Crystal, Space group, Theory, Softest optical mode frequency at q = 0 (negative if unstable) [cm^-1]
TaMo2Pt intermetallic, P42/mmc, PET-MAD-S 1.6 (machine-learned potential), 38.23